HSE gives B on Si's site next to Ga on Si's site in diamond cubic Si [Fd-3m] (charge -1, spin 1/2, about C3v symmetry, nucleus: Si with 1 B at 2.05 Å and 3 Si at 2.39 to 2.40 Å, 2.05 Å from the atom with the most spin, mean of 3 alike) (remark: probably depends on the cell's size; rough, as it's sensitive to the k-mesh; the isotropic part lacks core polarization) a ²⁹Si A-tensor principal component of least magnitude of 7.77 MHz, an intermediate-magnitude principal value of the ²⁹Si hyperfine tensor of 11.8 MHz and a ²⁹Si principal hyperfine coupling constant of largest magnitude of 12.6 MHz.

HSE predicts that Cl replacing C paired with a C vacancy in 4H-silicon carbide (4H polytype, charge +2, spin 1/2, on the quasi-cubic site of C and the quasi-cubic site of C, about C1 symmetry, nucleus: Si with 3 C at 1.87 to 1.90 Å and 1 Si at 2.65 Å, with the most spin) (remark: the isotropic part lacks core polarization) has a ²⁹Si A-tensor principal component of least magnitude of -213 MHz, an intermediate-magnitude principal value of the ²⁹Si hyperfine tensor of -215 MHz and a ²⁹Si principal hyperfine coupling constant of largest magnitude of -312 MHz.

HSE predicts that Ti replacing Si paired with an interstitial H atom in beta-silicon nitride (charge 0, spin 1/2, about Cs symmetry, nucleus: Si with 4 N at 1.67 to 1.74 Å, 3.2 Å from the atom with the most spin) (remark: the isotropic part lacks core polarization) has a ²⁹Si A-tensor principal component of least magnitude of -29.9 MHz, an intermediate-magnitude principal value of the ²⁹Si hyperfine tensor of -30.0 MHz and a ²⁹Si principal hyperfine coupling constant of largest magnitude of -35.8 MHz.

HSE predicts that Al replacing Si in alpha-quartz silicon dioxide [P3221, #154] (charge 0, spin 1/2, about C1 symmetry, nucleus: Si with 4 O at 1.60 to 1.62 Å, 3.56 Å from the atom with the most spin) (remark: HSE06, which gave the structure, may spread the hole too far; the isotropic part lacks core polarization) has a ²⁹Si A-tensor principal component of least magnitude of 1.88 MHz, an intermediate-magnitude principal value of the ²⁹Si hyperfine tensor of 2.91 MHz and a ²⁹Si principal hyperfine coupling constant of largest magnitude of 3.04 MHz.

HSE predicts that a germanium–silicon divacancy in zinc-blende SiGe (an ordered alloy, charge +1, spin 1/2, about Cs symmetry, nucleus: Si with 3 Ge at 2.42 to 2.54 Å, 3.65 Å from the atom with the most spin, mean of 2 alike) (remark: the isotropic part lacks core polarization) has a ²⁹Si A-tensor principal component of least magnitude of -28.6 MHz, an intermediate-magnitude principal value of the ²⁹Si hyperfine tensor of -31.7 MHz and a ²⁹Si principal hyperfine coupling constant of largest magnitude of -35.3 MHz.